We ran DFT (LDA) on Hf$_3$NbCN$_3$ [Pm$\bar{3}$m] and found that its bulk modulus is 308 GPa.
When diamond (carbon) (+2.4% uniaxial strain along [111], other dimensions held) is calculated with DFT-PBEsol, the energy relative to the unstrained cell is 11.20 meV/atom and the uniaxial stress, positive in tension is 27.05 GPa.
We ran DFT-HSE06 on Mg4ZnS3Se2 [Cm] and found that its density is 2.946 g/cm³, its mean distance to the nearest neighbour is 2.440 Å, its lattice constant a is 13.45 Å, its lattice constant b is 4.042 Å, its lattice constant c is 9.955 Å and its β of the conventional cell is 119.8 °.
We ran DFT-HSE06 on ordered In$_{0.25}$Ga$_{0.5}$Al$_{0.25}$Sb [P$\bar{4}$2m] (+2% biaxial strain in the (001) plane, other dimensions held) and found that its lowest optical phonon at the zone centre (negative if imaginary) is 53.46 cm⁻¹.
We ran MACE-MPA-0 (machine-learned potential) on SrLi$_2$SiSSe$_3$ [Cm] and found that its shear modulus (Hill average) is 21.41 GPa, its Young's modulus (Hill average) is 54.83 GPa, its Poisson's ratio (Hill average) is 0.281, its longitudinal speed of sound in a polycrystal is 4.421 km/s, its transverse speed of sound in a polycrystal is 2.441 km/s and its elastic Debye temperature is 284.6 K.
We ran DFT-r2SCAN on LiAgZnSiSe$_3$Te [P1] and found that its theoretical smallest direct gap is 1.319 eV.
When CoNiAu$_2$Sn$_8$ [I4/mmm] is calculated with DFT-HSE06, the bulk modulus is 81 GPa.
When LiBSiS$_4$ [I$\bar{4}$] is calculated with DFT-PBEsol, the elastic Debye temperature is 418.7 K.